Computed values

With r²SCAN, we obtain for the 197Au Mössbauer resonance in Sc4AuGa3 in Pmm2, #25 a quadrupole splitting ΔE_Q of Au of 2.59 mm/s, a zz component of the Au electric-field-gradient tensor in its principal axis system of 24.0 ×10²¹ V/m² and a η of the EFG at Au of 0.32. With r2SCAN+rVV10, we obtain for the 197Au Mössbauer resonance in AuPaI6 in P-1, #2 a quadrupole splitting ΔE_Q of Au of -3.52 mm/s, a zz component of the Au electric-field-gradient tensor in its principal axis system of -32.9 ×10²¹ V/m² and a η of the EFG at Au of 0.23.